According to B2GP-PLYP-D3(BJ)//ωB97X-D3(BJ), the gas-phase dissociation AsH2(OMe) → AsH2 + OCH3 (remark: not checked against measurements) has a bond dissociation energy at 0 K of 2.83 eV.
At the DFT-r2SCAN level, an O atom (neighbours Ga at 1.85 Å (which has 3 O), Zn at 2.02 Å (4 O), In at 2.14 Å (5 O); 2.65 Å from the defect) at an O vacancy (charge +1; the missing O was bonded to 2 Ga and 1 Zn; nearest metals Ga at 1.7 Å, Ga at 2.2 Å, Ga at 3.1 Å, Zn at 3.3 Å and Zn at 3.4 Å) in amorphous InGaZnO_x (In/Ga/Zn molar ratio 1/1/2) (remark: not checked against measurements; a learned potential made the glass; this form is never the stable one in HSE06) shows an isotropic ¹⁷O hyperfine coupling of -49.3 MHz, a principal ¹⁷O hyperfine value (smallest in size) of -42.2 MHz, a principal ¹⁷O hyperfine value (middle in size) of -42.4 MHz and a principal ¹⁷O hyperfine value (largest in size) of -63.3 MHz.